Computed values

Q: What does transition-state theory on optB88-vdW//r2SCAN+rVV10 (no better than guessing on published processes) give for the initial uptake of MoCl5 after the inhibitor 1-hexyne (100 Pa; a layer with a one-molecule gap in each cell wherever it stays) on clean TiN(100) versus amorphous SiO2 with a surface OH density of 4.1 per nm² (gas-phase precursor at a pressure of 10 Pa) (remark: r2SCAN+rVV10 missed its lab check on sticking probabilities; first steps on ideal surfaces, not a film's selectivity; one patch of a glass that a learned potential made; the slab has a lower form; this approach missed its lab check on selectivity; uptake on SiO2 may be too low; uptake on TiN(100) is rough)?
A: The log10(rate on TiN(100) / rate on SiO2) at 250 °C is 0.0, the log10(rate on TiN(100) / rate on SiO2) at 400 °C is 0.4 and the log10(rate on TiN(100) / rate on SiO2) at 550 °C is 1.0.